First-principles data

interstitial O near the Al<sub>2</sub>O<sub>3</sub>/Al<sub>0.25</sub>Ga<sub>0.75</sub>N(0001) interface, 0.9 Å into the amorphous Al2O3 from interface 1, the Ga face, (0001), of Al0.25Ga0.75N against Al2O3, bonded to 3 Al at charge +1, bonded to 3 Al at charge -2, Fermi level at the VBM of Al0.25Ga0.75N, against O2 molecules
functional: HSE
remark: one site in one model; the defect moves or rebonds away from this site; its depth differs with its charge; not checked against measurements
defect formation energy E<sub>f</sub> for q = +1: 0.02 eV

amorphous multicomponent oxide with In, Ga and Zn cations in a mole ratio of 1:1:4, Zn atom (neighbours O at 1.90, 1.95, 2.04 and 2.09 Å; nearest metal Zn at 2.98 Å), defect-free, quenched sample 6
functional: r2SCAN ΔSCF
remark: not checked against measurements; a learned potential made the glass
ΔBE(Zn 2p) relative to the Zn mean in the defect-free film: 0.11 eV

alpha-AlF<sub>3</sub> in R-3c, Au<sub>i</sub>
functional: r2SCAN with HSE06 band edges
remark: a lower state may be missing; spin-orbit coupling matters here, and is left out; less sure for a partly filled d or f shell; a charge may not be stable; the host's gap may be too narrow; the guest may have taken a host atom's site
acceptor ionization energy (0/-): 7.24 eV
E<sub>c</sub> − ε(0/-): 3.28 eV

wurtzite AlN, B<sub>Al</sub>–Ca<sub>Al</sub> center, charge +1, spin 1, about C1 symmetry, nucleus: N with 3 Al at 1.88 to 1.95 Å and 1 Ca at 2.92 Å, with the most spin
functional: DD-PBE0 on HSE06 geometries
a<sub>iso</sub>(¹⁴N): 12.9 MHz
nitrogen-14 anisotropic hyperfine parameter (A∥ − a)/2: 18.3 MHz
¹⁴N quadrupole coupling constant e²qQ/h: 5.46 MHz
net spin within the atom's Voronoi cell: 0.823 electrons